crystal & system & functional & remark & result \\
\hline
NH$_3$-assisted hydrolysis of the Si–Ge bond in the SiGe cluster model SiH$_3$-GeH$_3$ in aqueous solution & with 3 extra water molecules treated explicitly, 1 mol L⁻¹ etchant, direct pathway involving no adduct & ωB97M-V/C-PCM//B3LYP-D4 & this method missed its lab check; ωB97M-V's barriers for Ge and SiGe are far above those from measured etch rates & largest free energy barrier at 25 °C measured from the reactants or any preceding minimum 72.3 kJ/mol; log₁₀(k$_{TST}$/s⁻¹) per bond (25 °C, [etchant] = 1 M) 0.1 \\
the aqueous cleavage of the Ge-Si bond of GeH(SiH3)(OH)-SiH3 (a cluster model of SiGe) by water (helped by NH3) & 3 further explicit waters, etchant at 1 mol/L, an alternative to the lowest path found, direct path with no adduct & ωB97M-V/SMD//B3LYP-D4 & this method missed its lab check; ωB97M-V's barriers for Ge and SiGe are far above those from measured etch rates & largest free energy barrier at 25 °C measured from the reactants or any preceding minimum 124.5 kJ/mol \\
Ge wet-etch step modeled by Ge-Ge cleavage of the Ge(GeH$_3$)(OH)$_2$-GeH$_3$ cluster with HF in water & associative alternative to the lowest reaction path identified, at 1 M etchant with 4 more explicit waters & r²SCAN-D4/SMD//B3LYP-D4 & this method missed its lab check; the vibrations don't confirm a saddle; ωB97M-V's barriers for Ge and SiGe are far above those from measured etch rates & largest free energy barrier at 25 °C measured from the reactants or any preceding minimum 127.0 kJ/mol \\
aqueous oxidation of the Si-H bond of SiH2(CH3)-H (a cluster model of hydrogen-rich SiC or SiCO) by H2O2 & +3 explicit H2O, 1 M etchant, 1-step oxidation & LC-ωPBE-D3(BJ)/SMD//B3LYP-D4 & this method missed its lab check & largest free energy barrier at 25 °C measured from the reactants or any preceding minimum 162.2 kJ/mol; log₁₀(k$_{TST}$/s⁻¹) per bond (25 °C, [etchant] = 1 M) -15.6 \\
the aqueous oxidation of the Ge-Si bond of Ge(SiH3)(OH)2-SiH3 (a cluster model of SiGe) by H2O2 with NH3 & 3 further explicit waters, etchant at 1 mol/L, its parts already together, an alternative to the lowest path found, multistep oxidation & ωB97M-V/SMD//B3LYP-D4 & this method missed its lab check; ωB97M-V's barriers for Ge and SiGe are far above those from measured etch rates & largest free energy barrier at 25 °C measured from the reactants or any preceding minimum 53.6 kJ/mol \\
attack of aqueous HO$_2$⁻ on the Si model cluster Si(SiH$_3$)F$_2$-SiH$_3$ that splits the Si–Si bond while preserving the anion's O–O linkage & plus 3 explicit H2O, etchant conc. 1 M, proceeding associatively & ωB97M-V/SMD//B3LYP-D4 & this method missed its lab check; another of the molecules may react from a side branch more easily & largest free energy barrier at 25 °C measured from the reactants or any preceding minimum 60.8 kJ/mol; log₁₀(k$_{TST}$/s⁻¹) per bond (25 °C, [etchant] = 1 M) 2.1 \\
the aqueous cleavage of the Mo-O bond of MoO2(OH)-OMoO2OH (a cluster model of MoO3) by NH2OH (by its O) & 3 further explicit waters, etchant at 1 mol/L, an alternative to the lowest path found, a path on which the metal first binds the new group & ωB97M-V/SMD//B3LYP-D4 & this method missed its lab check; the metal has fewer neighbors than in many solids, so may react far more easily than its film; the metal may hold too few waters; ωB97M-V's barriers on metals are below measured ones; forms with a further bridge, which can be much lower, were left out & largest free energy barrier at 25 °C measured from the reactants or any preceding minimum 41.8 kJ/mol \\
HF-driven scission of the Ge–O bond of Ge(GeH$_3$)(OH)$_2$–OGeH$_3$, a cluster model of native germanium oxide, in aqueous solution & associative alternative to the lowest reaction path identified, at 1 M etchant with 3 more explicit waters & r²SCAN-D4/SMD//B3LYP-D4 & this method missed its lab check & largest free energy barrier at 25 °C measured from the reactants or any preceding minimum 48.8 kJ/mol \\
Si–O bond-breaking reaction between the F⁻ ion and Si(OH)$_3$-OH under aqueous conditions & plus 6 explicit H2O, etchant conc. 1 M, proceeding associatively & ωB97M-V/C-PCM//B3LYP-D4 & this method missed its lab check & largest free energy barrier at 25 °C measured from the reactants or any preceding minimum 60.8 kJ/mol; log₁₀(k$_{TST}$/s⁻¹) per bond (25 °C, [etchant] = 1 M) 2.1 \\
rupture of the silicon–carbon bond of the low-k organosilicate model compound Si(OH)$_3$-CH$_3$ by the OH⁻ anion in an aqueous medium & plus 2 explicit H2O, etchant conc. 1 M, proceeding associatively & PBE0-D3(BJ)/SMD//B3LYP-D4 & this method missed its lab check; B3LYP-D4 and ωB97M-V disagree, so the saddle may be misplaced & largest free energy barrier at 25 °C measured from the reactants or any preceding minimum 126.9 kJ/mol; log₁₀(k$_{TST}$/s⁻¹) per bond (25 °C, [etchant] = 1 M) -9.4 \\
the aqueous cleavage of the Si-N bond of SiF3-N(CH3)2 (a cluster model of SiCN) by water & 3 further explicit waters, in pure water, an alternative to the lowest path found, associative path & DLPNO-CCSD(T)/CBS//B3LYP-D4 plus ωB97M-V/SMD solvation & this method missed its lab check; a structure keeps a stray imaginary mode; ωB97M-V's Si-N barriers are far below those from measured etch rates & largest free energy barrier at 25 °C measured from the reactants or any preceding minimum 57.4 kJ/mol \\
aqueous-phase Ga–O bond scission by OH⁻ in the gallium silicate model cluster [Ga(OH)$_3$-OSi(OH)$_3$]⁻ & hydrolysis reaction, 3 additional explicit waters, etchant concentration 1 mol/L & PBE0-D3(BJ)/SMD//B3LYP-D4 & this method missed its lab check; continuum solvation is poor at so high a charge; the metal has fewer neighbors than in many solids, so may react far more easily than its film; the metal may hold too few waters; ωB97M-V's barriers on metals are below measured ones; forms with a further bridge, which can be much lower, were left out & largest free energy barrier at 25 °C measured from the reactants or any preceding minimum 36.7 kJ/mol; log₁₀(k$_{TST}$/s⁻¹) per bond (25 °C, [etchant] = 1 M) 6.4 \\
aqueous oxidation of the Si-P bond of SiH2(OH)-PH2 (a cluster model of phosphorus-doped silicon) by H2O2 with NH3 & microsolvated by 3 additional waters, 1 M etchant with its components preassociated, oxidation via a stepwise route & LC-ωPBE-D3(BJ)/SMD//B3LYP-D4 & this method missed its lab check & largest free energy barrier at 25 °C measured from the reactants or any preceding minimum 73.5 kJ/mol; common logarithm of the transition-state theory (TST) rate per bond per second with 1 molar pre-associated etchant at 25 °C -0.1 \\
acid hydrolysis of the Mo–O bond in the MoO$_3$ cluster model MoO$_2$(OH)-OMoO$_2$OH by aqueous H$_3$O⁺ & hydrolysis reaction, 3 additional explicit waters, etchant concentration 1 mol/L & r²SCAN-D4/SMD//B3LYP-D4 & this method missed its lab check; the metal has fewer neighbors than in many solids, so may react far more easily than its film; the metal may hold too few waters; ωB97M-V's barriers on metals are below measured ones; forms with a further bridge, which can be much lower, were left out & largest free energy barrier at 25 °C measured from the reactants or any preceding minimum 54.8 kJ/mol; log₁₀(k$_{TST}$/s⁻¹) per bond (25 °C, [etchant] = 1 M) 3.2 \\
aqueous oxidation of the Ge-Ge bond of Ge(OH)2-Ge on an edge of a ten-atom cage cut from germanium and capped with H, as on a (100) face (a cluster model of germanium) by HO2⁻ & reactants plus 3 explicit H2O, etchant conc. 1 M, multistep oxidative route & ωB97M-V/SMD//B3LYP-D4 & this method missed its lab check; ωB97M-V's barriers for Ge and SiGe are far above those from measured etch rates & largest free energy barrier at 25 °C measured from the reactants or any preceding minimum 67.4 kJ/mol; log₁₀(k$_{TST}$/s⁻¹) per bond (25 °C, [etchant] = 1 M) 1.0; per-bond log_10(k$_{TST}$/L mol⁻¹ s⁻¹) at 25 °C in the dilute limit 1.0 \\
cleavage of the Si–O bond by aqueous F⁻ in the SiF$_3$-OSiH$_3$ cluster model of SiO$_2$ & plus 2 explicit H2O, etchant conc. 1 M, proceeding associatively & PBE0-D3(BJ)/SMD//B3LYP-D4 & this method missed its lab check & largest free energy barrier at 25 °C measured from the reactants or any preceding minimum 46.6 kJ/mol; log₁₀(k$_{TST}$/s⁻¹) per bond (25 °C, [etchant] = 1 M) 4.6 \\